DFT (r2SCAN) gives CePtIn4 (Cmcm) a largest site-resolved magnetic moment of 1.06 μ_B, a μ_0M_s of 0.00 T, an abs(P(EF)) of 0.0 % and an energy gain of the FM state over the most stable alternative spin configuration of -19 meV per magnetic atom. DFT (r2SCAN) predicts that Na₈UP (P4/nmm, tetragonal) has a largest site-resolved magnetic moment of 2.37 μ_B and an abs(P(EF)) of 15 %. r2SCANh predicts that Li5Ni3O8 (Cm) has a largest site-resolved magnetic moment of 1.56 μ_B, a μ_0M_s of 0.00 T and an energy gain of the FM state over the most stable alternative spin configuration of -32 meV per magnetic atom. r2SCAN+U predicts that BeFeGaO4 (P21/m) has a largest site-resolved magnetic moment of 3.74 μ_B, a μ_0M_s of 0.00 T and an energy gain of the FM state over the most stable alternative spin configuration of -151 meV per magnetic atom. r2SCAN+U predicts that CaV₂Cl₆ (P3̄1m, trigonal) has a largest site-resolved magnetic moment of 2.50 μ_B, a μ_0M_s of 0.00 T and an energy gain of the FM state over the most stable alternative spin configuration of -11.5 meV per magnetic atom. In the lab, Fe(SO4)(OH) (Pnma) shows an ordered moment of 4.55 μB (for Fe, 4.2 K, neutron powder diffraction). r2SCAN+U+rVV10 gives tavorite-type Fe(SO4)(OH) (C2/c) a largest site-resolved magnetic moment of 4.01 μ_B, a μ_0M_s of 0.00 T and an energy gain of the FM state over the most stable alternative spin configuration of -74 meV per magnetic atom. r2SCAN+U+rVV10 gives CsTi₂Cl₇ (I4₁/amd, tetragonal) a largest site-resolved magnetic moment of 0.79 μ_B, a μ_0M_s of 0.00 T and an energy gain of the FM state over the most stable alternative spin configuration of -7 meV per magnetic atom. r2SCAN+rVV10 gives YCr₂Si₂ (I4/mmm, tetragonal) a largest site-resolved magnetic moment of 2.84 μ_B, a μ_0M_s of 0.00 T, an abs(P(EF)) of 0.0 % and an energy gain of the FM state over the most stable alternative spin configuration of -339 meV per magnetic atom.